Calculated properties

compound; space group; case; functional; remark; surface energy γ [J m⁻²]
ditantalum silicide (1 0 0); #62; t_film = 6.7 Å; HSE06; doubtful: it includes the strain energy of another functional's geometry; 3.49
SrMgSn (0 0 1); #62; t_film = 8.7 Å; HSE06; doubtful: it includes the strain energy of another functional's geometry; 0.71
Ba2SeTe; R-3m; (11-20) surface, 4.8 Å film; r²SCAN+SOC; doubtful: it includes the strain energy of another functional's geometry; 0.49
Li2CdSiS4 (1 0 0); #82; t_film = 5.6 Å; HSE06; -; 0.47
NbRhCoGa (1 1 0); #216; t_film = 10.7 Å; HSE06; doubtful: it includes the strain energy of another functional's geometry; 2.43
MgCu2SiSSe3 (0 1 0); #8; t_film = 4.0 Å; PET-OMat-S+D3(BJ) (machine-learned potential); -; 0.67
SnHg3S4 (1 0 0); #121; t_film = 12.0 Å; r2SCAN; -; 0.16
marcasite-type ruthenium dinitride (1 0 0); -; t_film = 10.2 Å; HSE06; doubtful: it includes the strain energy of another functional's geometry; 2.58
BaPdGe (0 0 1); #198; t_film = 10.1 Å; HSE06; doubtful: it includes the strain energy of another functional's geometry; 0.88
SrAgIn2Sn (1 0 0); #107; t_film = 4.6 Å; BEEF-vdW; doubtful: it includes the strain energy of another functional's geometry; 0.54
Hf2B3 (1 0 0); #63; t_film = 6.9 Å; PET-MAD-S 1.6 (machine-learned potential); -; 3.67
Ca3Mg4 (1 1 0); #139; t_film = 7.9 Å; PET-MAD-S 1.6 (machine-learned potential); -; 0.58